PdInF6 (P-1, no. 2) / PBEsol / D(E) averaged from about 0.4 eV below to about 0.4 eV above E_F: 0.472 states/eV per atom
Hf2CoIn (P4/mmm) / r2SCAN / D(E) averaged from about 0.2 eV below to about 0.2 eV above E_F: 0.641 states/eV per atom / Fermi velocity averaged over the Fermi surface: 3.530 10⁵ m/s / degree of spin polarisation around E_F: 7.95 % / maximum site-projected spin moment: 1.497 μB